Calculated properties

pre-abstraction complex for Ta(CH$_{3}$O)$_{5}$ + NH$_{2}$ → Ta(CH$_{3}$O)$_{4}$(HCHO) + NH$_{3}$ (gas phase), spin multiplicity 2 | r2SCAN-D4//ωB97X-D3(BJ) (remark: not checked against measurements) | enthalpy minus the summed enthalpies of the isolated reactants, all at 298 K: -68.1 kJ mol⁻¹
the reactant complex of the gas-phase reaction Si(CH3)3(OCH3) + SiCl(OSiH3)3 → SiCl(CH3)3 + Si(OCH3)(OSiH3)3, singlet; second reactant: a molecular model of a chloride; surface modeled: silica | ωB97M-V//ωB97X-D3(BJ) (remark: not checked against measurements) | enthalpy minus the summed enthalpies of the isolated reactants, all at 298 K: -32.9 kJ mol⁻¹
the reactant complex of the gas-phase oxidative addition Rh(CH2CHCH2)(CO)2 + PH3 → RhH(CH2CHCH2)(PH2)(CO)2, singlet | PW6B95-D3(BJ)//ωB97X-D3(BJ) (remark: not checked against measurements) | enthalpy minus the summed enthalpies of the isolated reactants, all at 298 K: -31.0 kJ mol⁻¹
the reactant complex of the gas-phase silylation Ru(Me-amd)2(CO)2 + SiH2Cl2 → Ru(Me-amd)(SiHCl2)(CO)2 + HMe-amd, singlet; HMe-amd: N,N'-dimethylacetamidine, Me-amd: N,N'-dimethylacetamidinate | PBE0-D3(BJ)//ωB97X-D3(BJ) (remark: not checked against measurements) | enthalpy minus the summed enthalpies of the isolated reactants, all at 298 K: -17.8 kJ mol⁻¹
reactant complex of the gas-phase protolysis MoH2Cp2 + CH3CH2OH → MoH(CH3CH2O)Cp2 + H2, multiplicity: singlet | PBE0-D3(BJ)//ωB97X-D3(BJ) (remark: not checked against measurements) | enthalpy minus the summed enthalpies of the isolated reactants, all at 298 K: -31.1 kJ mol⁻¹
encounter complex for gas-phase conversion of MoH(O)$_{2}$Br and BH$_{3}$ into MoH$_{2}$(O)$_{2}$ and BH$_{2}$Br by ligand exchange, multiplicity: singlet | r2SCAN-D4//ωB97X-D3(BJ) (remark: not checked against measurements) | enthalpy minus the summed enthalpies of the isolated reactants, all at 298 K: -151.4 kJ mol⁻¹
encounter complex for gas-phase conversion of WH$_{3}$F$_{3}$ and AlH$_{3}$ into WH$_{4}$F$_{2}$ and AlH$_{2}$F by ligand exchange, multiplicity: singlet | PBE0-D3(BJ)//ωB97X-D3(BJ) (remark: not checked against measurements) | enthalpy minus the summed enthalpies of the isolated reactants, all at 298 K: -107.2 kJ mol⁻¹
product complex of the gas-phase ligand exchange Ti(CH3CH(CH3)O)4 + Al(CH3)3 → Ti(CH3CH(CH3)O)3(CH3) + Al(CH3CH(CH3)O)(CH3)2, multiplicity: singlet | PW6B95-D3(BJ)//ωB97X-D3(BJ) (remark: not checked against measurements) | enthalpy minus the summed enthalpies of the isolated reactants, all at 298 K: -172.6 kJ mol⁻¹